Calculated properties

transition-state theory on r2SCAN+rVV10 (no better than guessing on published processes) gives the initial uptake of MoOCl4 after the inhibitor bis(dimethylamino)dimethylsilane (100 Pa; a layer with a one-molecule gap in each cell wherever it stays) on clean tungsten (110) versus OH-terminated amorphous SiO₂ (4.1 OH/nm²) (partial pressure of the precursor: 10 Pa) (remark: this method missed its lab check on sticking probabilities; first steps on ideal surfaces, not a film's selectivity; one patch of a glass that a learned potential made; the slab has a lower form; this approach missed its lab check on selectivity; uptake on W(110) may be too high) a lg of the substrate-to-substrate uptake rate ratio, W(110) divided by SiO₂, T = 250 °C of 5.2.